Simulation summary

transition-state theory on r2SCAN+rVV10 gives one triplet O2 molecule in densified amorphous SiO2 (at one cell's bottleneck, in a ring of 8 Si and 8 O atoms, centred 1.65 Å from the nearest atom of the undisturbed glass, closest contact O to O 2.43 Å) (remark: not checked against measurements; the glass is a bond-switching model; the search can miss sites where the gas takes an electron or reacts; uncertain by an order of magnitude or more; a real film may be far more permeable) a decimal logarithm of the permeability P (mol m⁻¹ s⁻¹ Pa⁻¹) of that simulation cell in the dilute-gas limit at 25 °C of -37.8, a decimal logarithm of the permeability P (mol m⁻¹ s⁻¹ Pa⁻¹) of that simulation cell in the dilute-gas limit at 200 °C of -29.6, a decimal logarithm of the permeability P (mol m⁻¹ s⁻¹ Pa⁻¹) of that simulation cell in the dilute-gas limit at 400 °C of -25.3 and a decimal logarithm of the permeability P (mol m⁻¹ s⁻¹ Pa⁻¹) of that simulation cell in the dilute-gas limit at 900 °C of -20.9.